When CrNi2Li5O4F4 in C2/m is calculated with r2SCAN+U, the density ρ is 4.15 g/cm^3 and the energy relative to the most stable decomposition products is 48 meV atom⁻¹.